KGaPaBr$_{6}$ (potassium gallium protactinium bromide) (P$\bar{3}$1c)
functional: r²SCAN+rVV10 shifted to the HSE06 gap
ordinary index n$_{o}$ at 589 nm (E ⊥ c): 1.83
c-axis refractive index at 589 nm: 1.78

Pb$_{3}$V$_{4}$O$_{3}$F$_{19}$ (Cc)
functional: r²SCAN+U shifted to the HSE06 gap
index of refraction at 589 nm almost perpendicular to the ab-plane: 1.75
589 nm refractive index along an indicatrix axis inclined at 9° to a: 1.77
n$_{b}$(589 nm): 1.77

Na$_{3}$Fe$_{2}$SnO$_{6}$ (sodium iron tin oxide) (C2)
functional: r²SCAN+U shifted to the HSE06 gap
n$_{b}$(589 nm): 1.44
refractive index along c* at a wavelength of 589 nm: 1.88
n (E ∥ a, λ = 589 nm): 2.01

NaCa$_{4}$(BO$_{3}$)$_{3}$ (Ama2)
functional: r²SCAN shifted to the HSE06 gap
n (E ∥ a, λ = 589 nm): 1.70
n$_{b}$(589 nm): 1.70
c-axis refractive index at 589 nm: 1.74

LiCaAcSe$_{3}$ (lithium calcium actinium selenide) (P2$_{1}$/m)
functional: r²SCAN+rVV10 shifted to the HSE06 gap
589 nm refractive index along an indicatrix axis inclined at 45° to a: 2.41
refractive index at 589 nm at 32° to the c axis: 2.49
n$_{b}$(589 nm): 2.51

CaHfO3 (Cmcm)
functional: r²SCAN shifted to the HSE06 gap
n (E ∥ a, λ = 589 nm): 1.98
n$_{b}$(589 nm): 1.99
c-axis refractive index at 589 nm: 1.98

CsEuZnO$_{3}$ (cesium europium zinc oxide) (Cmcm)
functional: r²SCAN shifted to the HSE06 gap
n (E ∥ a, λ = 589 nm): 1.90
n$_{b}$(589 nm): 1.75
c-axis refractive index at 589 nm: 1.82

Zn$_{2}$IrBr$_{8}$ (zinc iridium bromide) (C2/m)
functional: r²SCAN+rVV10 shifted to the HSE06 gap
589 nm refractive index along an indicatrix axis inclined at 22° to a: 0.98
n$_{b}$(589 nm): 1.65
refractive index at 589 nm at 21° to the c axis: 2.11

Rb$_{6}$CuF$_{12}$ (rubidium copper fluoride) (R$\bar{3}$)
functional: r²SCAN shifted to the HSE06 gap
ordinary index n$_{o}$ at 589 nm (E ⊥ c): 1.47
c-axis refractive index at 589 nm: 1.53

K$_{4}$Au$_{2}$SbAs (Amm2)
functional: r²SCAN+rVV10 shifted to the HSE06 gap
n (E ∥ a, λ = 589 nm): 3.70
n$_{b}$(589 nm): 2.67
c-axis refractive index at 589 nm: 3.88

C$_{14}$H$_{12}$CoN$_{8}$ (P$\bar{1}$)
functional: r²SCAN+rVV10 shifted to the HSE06 gap
RI at 589 nm (vibration direction 43° from b): 1.64
589 nm refractive index along an indicatrix axis inclined at 26° to a: 2.03
refractive index at 589 nm at 46° to the c axis: 2.23

RbDyZnTe$_{3}$ (rubidium dysprosium zinc telluride) (Cmcm)
functional: r²SCAN+rVV10 shifted to the HSE06 gap
n (E ∥ a, λ = 589 nm): 2.98
n$_{b}$(589 nm): 2.66
c-axis refractive index at 589 nm: 2.89

K$_{2}$CeYTe$_{4}$ (potassium cerium yttrium telluride) (P2/m)
functional: r²SCAN+rVV10 shifted to the HSE06 gap
refractive index along c* at a wavelength of 589 nm: 2.38
n$_{b}$(589 nm): 2.59
n (E ∥ a, λ = 589 nm): 2.60

PbYInBr$_{6}$ (lead yttrium indium bromide) (P$\bar{3}$1c)
functional: r²SCAN+rVV10 shifted to the HSE06 gap
ordinary index n$_{o}$ at 589 nm (E ⊥ c): 2.16
c-axis refractive index at 589 nm: 2.11

silver bismuth telluride (AgBiTe$_{2}$) (Pnma)
functional: r²SCAN shifted to the HSE06 gap+SOC
n (E ∥ a, λ = 589 nm): 4.45
n$_{b}$(589 nm): 3.95
c-axis refractive index at 589 nm: 4.96

NaBa3Gd3Si6O20 (Ama2)
functional: r²SCAN shifted to the HSE06 gap
n (E ∥ a, λ = 589 nm): 1.69
n$_{b}$(589 nm): 1.70
c-axis refractive index at 589 nm: 1.70